DFT results

harmonic transition-state theory on RPBE//rev-vdW-DF2 predicts that the reaction Ru(CH2CHCHCH2)(PhEt)* → Ru(cyclo[C(CHCH3)CHCHCHCHCH])(CH2CHCHCH2)* + H* on Ru(0001) precovered with 3.8 NH per nm² (1.59 nm² cell, PhEt: ethylbenzene) (remark: a bond is so stretched that an adsorbate may be little more than its pieces; may be too fast, as any rise to the separated fragments isn't counted; the reactant is unbound in this method, so this means little) has a decadic logarithm of the forward rate coefficient in s⁻¹ at 200 °C of 4.9, a decadic logarithm of the forward rate coefficient in s⁻¹ at 300 °C of 6.2 and a decadic logarithm of the forward rate coefficient in s⁻¹ at 400 °C of 7.1.
harmonic transition-state theory on r2SCAN+rVV10//rev-vdW-DF2 predicts that the NiSi(010) surface step SiHCl3(ad) → SiHCl2(ad) + Cl(ad) (Ni/Si-terminated, cell edges b < a < c) (remark: the same calculation in rev-vdW-DF2 missed its lab check on barriers) has a decadic logarithm of the forward rate coefficient in s⁻¹ at 200 °C of 9.6, a decadic logarithm of the forward rate coefficient in s⁻¹ at 300 °C of 10.2, a decadic logarithm of the forward rate coefficient in s⁻¹ at 400 °C of 10.6, a log10 of the reverse reaction rate per site in s⁻¹ at unit coverages and 300 °C of 3.9 and a log10 of the fraction of gas-phase collisions with the surface that lead to reaction at 300 °C of 0.0.